- AlN2PTi4 (P-6m2): DFT-r2SCAN ε2^inter(3 eV) 14, ε2^inter(5 eV) 8.5
- LaRhSb (Pnma): DFT-r2SCAN ε2^inter(0.5 eV) 28, ε2^inter(0.75 eV) 18, ε2^inter(1 eV) 13, ε2^inter(1.25 eV) 15, ε2^inter(1.5 eV) 15, ε2^inter(2 eV) 12
- Nb2AlC MAX phase (P63/mmc): DFT-r2SCAN ε2^inter(0.5 eV) 23, ε2^inter(0.75 eV) 21, ε2^inter(1 eV) 20, ε2^inter(1.25 eV) 19, ε2^inter(1.5 eV) 19, ε2^inter(2 eV) 16
- BiGaZn (F-43m): DFT-r2SCAN ε2^inter(3 eV) 5.9, ε2^inter(5 eV) 4.4
- GeRhZr (P-62m): DFT-r2SCAN ε2^inter(3 eV) 23, ε2^inter(5 eV) 13
- AgAs3Cu4Sr2 (P-4m2): DFT-r2SCAN ε2^inter(0.5 eV) 14, ε2^inter(0.75 eV) 15, ε2^inter(1 eV) 11, ε2^inter(1.25 eV) 15, ε2^inter(1.5 eV) 15, ε2^inter(2 eV) 18
- ThCr2Si2-type As2Ni2Sm: DFT-r2SCAN ε2^inter(3 eV) 10, ε2^inter(5 eV) 8.5
- AuBi2Ni (P-3m1): DFT-r2SCAN ε2^inter(3 eV) 14, ε2^inter(5 eV) 6.0
- Pt2Si2Sr3 (Immm): DFT-r2SCAN ε2^inter(3 eV) 6.0, ε2^inter(5 eV) 4.3
- La2NiPd (P21/m): DFT-r2SCAN ε2^inter(3 eV) 12, ε2^inter(5 eV) 6.8
- Ca4MgSn3 (I4/mcm): DFT-r2SCAN ε2^inter(0.5 eV) 25, ε2^inter(0.75 eV) 9.3, ε2^inter(1 eV) 2.9, ε2^inter(1.25 eV) 3.7, ε2^inter(1.5 eV) 11, ε2^inter(2 eV) 18
- AlCr6Ge (Pm-3): DFT-r2SCAN ε2^inter(3 eV) 23, ε2^inter(5 eV) 10